{"formula": "Fe3OF5", "sg": "C2/m", "case": "at 300 K", "xc": "r2SCAN+U", "median mean free path Λ of thermal energy carriers [nm]": 19, "v_median of heat-carrying phonons [km s⁻¹]": 2.9, "τ_median of heat-conducting phonons [ps]": 5.9}
{"formula": "CuGaF5", "sg": "Immm", "xc": "DFT-HSE06", "clamped-ion dielectric permittivity ε(∞)": 2.22, "refractive index n": 1.49, "optical birefringence": 0.038, "sub-gap reflectivity R": 0.039, "electronic polarizability [Å³ per formula unit]": 5.92}